Crystal	System	Method	Remark	per-cell infrared absorption intensity for light polarized normal to the surface [km/mol]
(001) face of silicon (2×1 structure, rest of the surface covered with H)	band of the Ge-N stretch of NH2 bonded to Ge (mixed with the wag of NH2 bonded to Ge; the lower in wavenumber of 2 such; one mode per cell) at the reacting site after the step NH3(g) → NH2* + H* (at the two atoms of one dimer (bare Ge and bare Ge)), 2.4 nm² per periodic cell	PBEsol	not checked against measurements; the product may have lower forms	51